Simulation summary

According to r²SCAN, Cu2 K2 S4 Ti1 [P42/mcm, tetragonal] has a volume of 21.9 Å³ per atom.